Simulation summary

formula	symmetry	method	result
orthorhombic Ba₂InGaS₅	Cmc2₁, No. 36	r²SCAN+rVV10	electron density of states mass 1.2 m_e; effective density of conduction states at 300 K 3.1e+19 per cm³; distance to the next conduction band 0.15 eV; hole mass 1.4 m_e; hole density of states mass 1.6 m_e; effective density of valence states at 300 K 5e+19 per cm³
hexagonal Zr₂PTe	P6₃/mmc, No. 194	r2SCAN	permittivity at 633 nm (ε1) 1.9; permittivity at 633 nm (ε2) 10